Calculated properties

When orthorhombic GaAl₄Sb₅ [Imm2, no. 44] is calculated with Boltzmann equation in r²SCAN+rVV10, the share of the lattice thermal conductivity that is tunnelling between modes at 300 K by the Boltzmann equation in r2SCAN is 0.46 %, the ratio of the best direction's lattice thermal conductivity to the worst's at 300 K by the Boltzmann equation in r2SCAN is 1.28, the lattice thermal conductivity in its worst direction at 300 K by the Boltzmann equation in r2SCAN is 32.62 W/(m K), the mean width of the phonons, as a share of their frequency, at 300 K by the Boltzmann equation in r2SCAN is 0.32 % and the mean lattice thermal conductivity in r2SCAN with dispersion forces at 300 K is 37.02 W/(m K).
When orthorhombic silicon(IV) selenide is calculated with Boltzmann equation in r²SCAN+rVV10, the share of the lattice thermal conductivity that is tunnelling between modes at 300 K by the Boltzmann equation in r2SCAN is 2.45 %, the ratio of the best direction's lattice thermal conductivity to the worst's at 300 K by the Boltzmann equation in r2SCAN is 21.31, the lattice thermal conductivity in its worst direction at 300 K by the Boltzmann equation in r2SCAN is 0.71 W/(m K), the mean width of the phonons, as a share of their frequency, at 300 K by the Boltzmann equation in r2SCAN is 1.75 %, the mean lattice thermal conductivity at 300 K by the Boltzmann equation in r2SCAN is 5.55 W/(m K) and the mean lattice thermal conductivity in r2SCAN with dispersion forces at 300 K in grains of 20 nm is 2.78 W/(m K).
We ran Boltzmann equation in r²SCAN on monoclinic Mg₂Si₂SbP₃ [C2, no. 5] and found that its share of the lattice thermal conductivity that is tunnelling between modes at 300 K by the Boltzmann equation in r2SCAN is 0.75 %, its ratio of the best direction's lattice thermal conductivity to the worst's at 300 K by the Boltzmann equation in r2SCAN is 1.22, its lattice thermal conductivity in its worst direction at 300 K by the Boltzmann equation in r2SCAN is 11.97 W/(m K), its mean width of the phonons, as a share of their frequency, at 300 K by the Boltzmann equation in r2SCAN is 0.76 %, its mean lattice thermal conductivity at 300 K by the Boltzmann equation in r2SCAN is 13.14 W/(m K) and its mean lattice thermal conductivity in r2SCAN at 300 K in grains of 20 nm is 3.03 W/(m K).
When tetragonal Li₂TeO₄ (lithium tellurate) [P4₁22, no. 91] is calculated with Boltzmann equation in r²SCAN, the share of the lattice thermal conductivity that is tunnelling between modes at 300 K by the Boltzmann equation in r2SCAN is 11.30 %, the ratio of the lattice thermal conductivity in r2SCAN at 300 K in the best direction to that in the worst is 1.05, the lattice thermal conductivity in r2SCAN at 300 K in the worst direction is 3.98 W/(m K), the mean width of the phonons, as a share of their frequency, in r2SCAN at 300 K is 2.6 % and the mean lattice thermal conductivity at 300 K by the Boltzmann equation in r2SCAN is 4.11 W/(m K).
When monoclinic BiInO₄ [P2₁/c, no. 14] is calculated with Boltzmann equation in r²SCAN, the share of the lattice thermal conductivity that is tunnelling between modes at 300 K by the Boltzmann equation in r2SCAN is 1.87 %, the ratio of the best direction's lattice thermal conductivity to the worst's at 300 K by the Boltzmann equation in r2SCAN is 1.32, the lattice thermal conductivity in r2SCAN at 300 K in the worst direction is 12.8 W/(m K), the mean width of the phonons, as a share of their frequency, at 300 K by the Boltzmann equation in r2SCAN is 1.23 % and the mean lattice thermal conductivity at 300 K by the Boltzmann equation in r2SCAN is 14.20 W/(m K).
When rhombohedral Sb₂TeBr [R3̄m, no. 166] is calculated with Boltzmann equation in r²SCAN+rVV10, the share of the lattice thermal conductivity that is tunnelling between modes at 300 K by the Boltzmann equation in r2SCAN is 4.65 %, the ratio of the best direction's lattice thermal conductivity to the worst's at 300 K by the Boltzmann equation in r2SCAN is 6.95, the lattice thermal conductivity in its worst direction at 300 K by the Boltzmann equation in r2SCAN is 0.41 W/(m K), the mean width of the phonons, as a share of their frequency, at 300 K by the Boltzmann equation in r2SCAN is 2.69 % and the mean lattice thermal conductivity in r2SCAN with dispersion forces at 300 K is 2 W/(m K).
When trigonal BaCa₂Sb₂ [P3̄m1, no. 164] is calculated with Boltzmann equation in r²SCAN+rVV10, the share of the lattice thermal conductivity that is tunnelling between modes at 300 K by the Boltzmann equation in r2SCAN is 1.24 %, the ratio of the best direction's lattice thermal conductivity to the worst's at 300 K by the Boltzmann equation in r2SCAN is 1.11, the lattice thermal conductivity in its worst direction at 300 K by the Boltzmann equation in r2SCAN is 3.27 W/(m K), the mean width of the phonons, as a share of their frequency, at 300 K by the Boltzmann equation in r2SCAN is 1.19 % and the mean lattice thermal conductivity in r2SCAN with dispersion forces at 300 K is 3.39 W/(m K).
When Hg2BeTe3 [Cmc21] is calculated with Boltzmann equation in r²SCAN, the share of the lattice thermal conductivity that is tunnelling between modes at 300 K by the Boltzmann equation in r2SCAN is 10.95 %, the ratio of the best direction's lattice thermal conductivity to the worst's at 300 K by the Boltzmann equation in r2SCAN is 1.30, the lattice thermal conductivity in its worst direction at 300 K by the Boltzmann equation in r2SCAN is 0.64 W/(m K), the mean width of the phonons, as a share of their frequency, at 300 K by the Boltzmann equation in r2SCAN is 4.71 % and the mean lattice thermal conductivity in r2SCAN at 300 K is 0.737 W/(m K).
When tetragonal AuTh₄Se₃ [I4/mmm, no. 139] is calculated with Boltzmann equation in r²SCAN+rVV10, the share of the lattice thermal conductivity that is tunnelling between modes at 300 K by the Boltzmann equation in r2SCAN is 0.38 % and the mean width of the phonons, as a share of their frequency, at 300 K by the Boltzmann equation in r2SCAN is 0.58 %.
When orthorhombic In₂SiO₅ [Pnnm, no. 58] is calculated with Boltzmann equation in r²SCAN, the share of the lattice thermal conductivity that is tunnelling between modes at 300 K by the Boltzmann equation in r2SCAN is 4.38 %, the ratio of the best direction's lattice thermal conductivity to the worst's at 300 K by the Boltzmann equation in r2SCAN is 1.58, the lattice thermal conductivity in its worst direction at 300 K by the Boltzmann equation in r2SCAN is 4.67 W/(m K), the mean width of the phonons, as a share of their frequency, at 300 K by the Boltzmann equation in r2SCAN is 1.62 % and the mean lattice thermal conductivity in r2SCAN at 300 K is 6.38 W/(m K).
When tetragonal In₂SnSe [I4̄2d, no. 122] is calculated with Boltzmann equation in r²SCAN+rVV10, the share of the lattice thermal conductivity that is tunnelling between modes at 300 K by the Boltzmann equation in r2SCAN is 2.80 % and the mean width of the phonons, as a share of their frequency, at 300 K by the Boltzmann equation in r2SCAN is 2.10 %.
When orthorhombic Al₅O₆(BO₃) [Cmc2₁, no. 36] is calculated with Boltzmann equation in r²SCAN, the share of the lattice thermal conductivity that is tunnelling between modes at 300 K by the Boltzmann equation in r2SCAN is 7.64 %, the ratio of the best direction's lattice thermal conductivity to the worst's at 300 K by the Boltzmann equation in r2SCAN is 1.69, the lattice thermal conductivity in its worst direction at 300 K by the Boltzmann equation in r2SCAN is 6.85 W/(m K), the mean width of the phonons, as a share of their frequency, at 300 K by the Boltzmann equation in r2SCAN is 1.15 % and the mean lattice thermal conductivity in r2SCAN at 300 K is 9.24 W/(m K). When Al5O6(BO3) (Cmc21) is measured, the thermal conductivity is 4.96 W/(m K) (ceramic, 298 K, 99% dense).
We ran Boltzmann equation in r²SCAN+rVV10 on trigonal Ca₂Ga₂SeS₄ [P3̄m1, no. 164] and found that its share of the lattice thermal conductivity that is tunnelling between modes at 300 K by the Boltzmann equation in r2SCAN is 2.07 %, its ratio of the best direction's lattice thermal conductivity to the worst's at 300 K by the Boltzmann equation in r2SCAN is 6.44, its lattice thermal conductivity in its worst direction at 300 K by the Boltzmann equation in r2SCAN is 1.65 W/(m K), its mean width of the phonons, as a share of their frequency, at 300 K by the Boltzmann equation in r2SCAN is 1.37 % and its mean lattice thermal conductivity in r2SCAN with dispersion forces at 300 K is 7.64 W/(m K).
When Nb3SiN [Cmcm] is calculated with Boltzmann equation in r²SCAN, the share of the lattice thermal conductivity that is tunnelling between modes at 300 K by the Boltzmann equation in r2SCAN is 0.63 % and the mean width of the phonons, as a share of their frequency, at 300 K by the Boltzmann equation in r2SCAN is 0.50 %.
We ran Boltzmann equation in r²SCAN on orthorhombic Mg₂GeSiN₄ [Pmn2₁, no. 31] and found that its share of the lattice thermal conductivity that is tunnelling between modes at 300 K by the Boltzmann equation in r2SCAN is 0.38 %, its ratio of the best direction's lattice thermal conductivity to the worst's at 300 K by the Boltzmann equation in r2SCAN is 1.67, its lattice thermal conductivity in its worst direction at 300 K by the Boltzmann equation in r2SCAN is 44.97 W/(m K), its mean width of the phonons, as a share of their frequency, at 300 K by the Boltzmann equation in r2SCAN is 0.41 % and its mean lattice thermal conductivity at 300 K by the Boltzmann equation in r2SCAN is 63.43 W/(m K).
We ran Boltzmann equation in r²SCAN on hexagonal YGaO₃ [P6₃cm, no. 185] and found that its share of the lattice thermal conductivity that is tunnelling between modes at 300 K by the Boltzmann equation in r2SCAN is 6.85 %, its ratio of the best direction's lattice thermal conductivity to the worst's at 300 K by the Boltzmann equation in r2SCAN is 1.55, its lattice thermal conductivity in its worst direction at 300 K by the Boltzmann equation in r2SCAN is 9.58 W/(m K), its mean width of the phonons, as a share of their frequency, in r2SCAN at 300 K is 2.8 % and its mean lattice thermal conductivity at 300 K by the Boltzmann equation in r2SCAN is 11.35 W/(m K).